DFT results

When tetragonal nickel(IV) oxide (space group I4<sub>1</sub>/amd) is calculated with rVV10, the ΔE<sub>f</sub> is -0.68 eV/atom.
We ran DFT (r2SCAN) on hexagonal CdHf<sub>3</sub>C<sub>2</sub> (space group P6<sub>3</sub>/mmc) and found that its ΔE<sub>f</sub> is -0.88 eV/atom.
When cubic Co<sub>7</sub>W (space group Fm-3m) is calculated with DFT-LDA, the ΔE<sub>f</sub> is 0.02 eV/atom.
When HgMg7S6Se2 (space group P3m1) is calculated with PET-MAD-S 1.6 (machine-learned potential), the ΔE<sub>f</sub> is -1.43 eV/atom.
When RuNiSi (space group P4/nmm) is calculated with DFT (PBEsol), the ΔE<sub>f</sub> is -0.45 eV/atom.
We ran DFT (r2SCAN) on cubic Co<sub>2</sub>CrGe (space group Fm-3m) and found that its ΔE<sub>f</sub> is -0.13 eV/atom.
When tetragonal Sn<sub>4</sub>Au<sub>4</sub>LaSr (space group P4mm) is calculated with DFT-LDA (remark: doubtful: it includes the strain energy of another functional's geometry), the ΔE<sub>f</sub> is -0.66 eV/atom.
When InSnCrH6 (space group P-6m2) is calculated with rVV10, the ΔE<sub>f</sub> is 0.27 eV/atom.